Simulation summary

| Formula | System | Functional | Remark | Result |
|---|---|---|---|---|
| bare Cu(111) | HfCl4 adsorbed on a full inhibitor layer of butyl(dimethylamino)dimethylsilane (bound by SiMe2(nBu)(NMe2) → SiC8H20N* + ½ H2; 1.3 per nm²), 1.48 nm² cell, gas at 10 Pa | transition-state theory on optB88-vdW//r2SCAN+rVV10 | not checked against measurements; it binds more strongly between the inhibitors; rates may be too high at low temperature; with estimated vibrations | log10 of the equilibrium fractional coverage by the intact molecule at 250 °C, ignoring reactions -6.6 |
| methylated amorphous SiO2 with 2.8 × 10¹⁴ Si-CH3/cm² and 1.4 × 10¹⁴ OH/cm² (SiOCH model) | triisobutylaluminium adsorbed, 1.45 nm² cell, gas at 10 Pa | transition-state theory on optB88-vdW//r2SCAN+rVV10 | not checked against measurements; crowded by its periodic images; one patch of a glass that a learned potential made; the slab may have a lower form | log10 of the equilibrium fractional coverage by the intact molecule at 250 °C, ignoring reactions -1.7 |
| bare Ru(0001) surface | bis(ethylcyclopentadienyl)ruthenium adsorbed on a full inhibitor layer of trichloro(propyl)silane (bound by Si(nPr)Cl3 → SiC3H7Cl* + 2 Cl*; 1.3 per nm²), 1.57 nm² cell, gas at 10 Pa | transition-state theory on r2SCAN+rVV10 | not checked against measurements; with estimated vibrations | log10 of the equilibrium fractional coverage by the intact molecule at 250 °C, ignoring reactions 0.0 |
| (0001) surface of β-Si3N4 with 6.0 OH and 6.0 NH groups per square nanometre | bis(dimethylamino)dimethylsilane adsorbed, 1.50 nm² cell, gas at 10 Pa | transition-state theory on optB88-vdW//r2SCAN+rVV10 | not checked against measurements; the slab has a lower form | log10 of the equilibrium fractional coverage by the intact molecule at 250 °C, ignoring reactions -3.7 |
| bare W(110) surface | (cyclopentadienyl)tris(dimethylamido)hafnium adsorbed on a full inhibitor layer of trichloro(propyl)silane (bound by Si(nPr)Cl3 → SiC3H7* + 3 Cl*; 1.3 per nm²), less one molecule per cell,, 1.48 nm² cell, gas at 10 Pa | transition-state theory on optB88-vdW//r2SCAN+rVV10 | not checked against measurements; the inhibitors move aside, over an unknown barrier; with estimated vibrations | log10 of the equilibrium fractional coverage by the intact molecule at 250 °C, ignoring reactions 0.0 |
| bare Mo(110) surface | MoCl5 adsorbed on a full inhibitor layer of trimethylamine (bound by NMe3 → C3H8N* + ½ H2; 3.3 per nm²), less one molecule per cell,, 1.54 nm² cell, gas at 10 Pa | transition-state theory on optB88-vdW//r2SCAN+rVV10 | not checked against measurements; with estimated vibrations | log10 of the equilibrium fractional coverage by the intact molecule at 400 °C, ignoring reactions 0.0 |
| a-HfO2 with a surface OH coverage of 6.7 per nm² | tetrakis(dimethylamido)hafnium adsorbed on a full inhibitor layer of acetylacetone (enol) (bound by Hacac + OH* → C5H7O2* + H2O; 3.3 per nm²), less one molecule per cell,, 1.19 nm² cell, gas at 10 Pa | transition-state theory on ωB97M-V//r2SCAN+rVV10 | not checked against measurements; one patch of a glass that a learned potential made; with estimated vibrations | log10 of the equilibrium fractional coverage by the intact molecule at 250 °C, ignoring reactions -7.8 |
| a-Al2O3 with a surface OH coverage of 7.2 per nm² | H2O adsorbed on a full inhibitor layer of (dimethylamino)trimethylsilane (bound by SiMe3(NMe2) + H* → SiC3H9* + C2H7N; 2.7 per nm²), 1.11 nm² cell, gas at 10 Pa | transition-state theory on optB88-vdW//r2SCAN+rVV10 | r2SCAN+rVV10 missed its lab check on layers' densities and losses; one patch of a glass that a learned potential made; the slab has a lower form | log10 of the equilibrium fractional coverage by the intact molecule at 250 °C, ignoring reactions -5.2 |